DFT results

| Crystal | Symmetry | System | Functional | Remark | Result |
|---|---|---|---|---|---|
| Ta2VO6 | C2/m | Cl substituting for O (next to 1 Ta), 1 in 24 | r²SCAN | doubtful: the cells may be in different spin or electronic states, so their differences needn't come from the stated change | cell spin magnetic moment 11 μ_B |
| KBOC | No. 160 | Ba dopant on a K site (Ba_K), sublattice concentration 1/9 | r²SCAN | - | cell spin magnetic moment 1 μ_B; max. atomic spin moment m_s 0.121 μ_B |
| D03 Fe3Ga | - | Pb dopant on a Ga site (Pb_Ga), sublattice concentration 1/8 | DFT-LDA | doubtful | cell spin magnetic moment 47.34 μ_B |
| Li8TeSe3O16 | No. 3 | neutral Li vacancy (V_Li) (site 2 of 5), 28 atoms per supercell | GGA-PBEsol | - | cell spin magnetic moment 1 μ_B; max. atomic spin moment m_s 0.214 μ_B |